DFT results

Task: estimate the HSE06 result for Cr2FeRhN (P4/mmm).
Answer: DOS near EF (about ±0.4 eV) 0.455 states/eV per atom, electron spin polarization in an energy window around EF 2.43 % and maximum local spin moment 3.077 μB

Q: What does r²SCAN give for neutral B_i in Y6Zn5Sn (Immm, no. 71) (24-atom supercell)?
A: The DOS near EF (about ±0.4 eV) is 0.631 states/eV per atom.

Q: What does MVS give for MoVSe2Te2 (P-6m2, no. 187)?
A: The DOS near EF (about ±0.4 eV) is 0.427 states/eV per atom, the electron spin polarization in an energy window around EF is 6.03 % and the maximum local spin moment is 1.167 μB.

Q: What does revTPSS give for a neutral N interstitial in PdAl5 (I4/mcm) (48-atom cell)?
A: The DOS near EF (about ±0.4 eV) is 0.267 states/eV per atom.

Task: estimate the GGA-PBEsol result for Cl_O in delafossite PtCoO2 (site fraction 1/14).
Answer: DOS near EF (about ±0.4 eV) 0.404 states/eV per atom

Task: estimate the HSE06 result for CaAu3Sn3 (P21/m, no. 11).
Answer: DOS near EF (about ±0.4 eV) 0.339 states/eV per atom

Q: What does r²SCAN give for S_O (3-fold site) in TmC3O6H3 (R3m, no. 160) (16.7% S doping)?
A: The DOS near EF (about ±0.4 eV) is 0.140 states/eV per atom, the electron spin polarization in an energy window around EF is -55.17 %, the cell spin magnetic moment is 2 μB and the maximum local spin moment is 1.887 μB.

Q: What does HSE06+D3(BJ) give for PtTa2S6 (C2/m, no. 12)?
A: The DOS near EF (about ±0.4 eV) is 0.060 states/eV per atom.

Q: What does TPSS give for Ti_Sn in δ-AuSn (P63/mmc, no. 194) (6.25% Ti doping)?
A: The DOS near EF (about ±0.4 eV) is 0.434 states/eV per atom, the electron spin polarization in an energy window around EF is 12.35 %, the cell spin magnetic moment is 1.318 μB and the maximum local spin moment is 1.001 μB.

Task: estimate the HISS result for SrPt3 (C2/m, no. 12).
Answer: DOS near EF (about ±0.4 eV) 0.415 states/eV per atom

Q: What does HSE06 give for Sc_Zr (next to 12 Al and 4 Zr) in YZr3Al8 (R3m, no. 160) (site fraction 1/12)?
A: The DOS near EF (about ±0.4 eV) is 0.309 states/eV per atom.

Task: estimate the HSE06+D3(BJ) result for Zr2WMoS8 (Pm).
Answer: DOS near EF (about ±0.4 eV) 0.345 states/eV per atom

Task: estimate the LDA result for Re_Pt (10-fold site) in Pt3Ge2 (Cmcm, no. 63) (16.7% Re doping).
Answer: DOS near EF (about ±0.4 eV) 0.501 states/eV per atom

Q: What does vdW-DF-cx+SOC give for Br_S in UPS (P4/nmm, no. 129) (25% Br doping)?
A: The DOS near EF (about ±0.4 eV) is 1.656 states/eV per atom, the cell spin magnetic moment is 6.145 μB, the maximum local spin moment is 1.540 μB and the maximum absolute local orbital moment is 2.058 μB.

Task: estimate the GGA-PBEsol result for TiPdIn (P-62m, no. 189).
Answer: DOS near EF (about ±0.4 eV) 0.758 states/eV per atom, GH 51.84 GPa, Hill Young's modulus EH 138.1 GPa, elastic stiffness coefficient c11 229.6 GPa, elastic stiffness coefficient c12 116.1 GPa and elastic stiffness coefficient c13 107.5 GPa

Task: estimate the N12 result for LiBa2RuO6 (R-3m).
Answer: DOS near EF (about ±0.4 eV) 0.514 states/eV per atom, electron spin polarization in an energy window around EF 31.53 % and maximum local spin moment 0.623 μB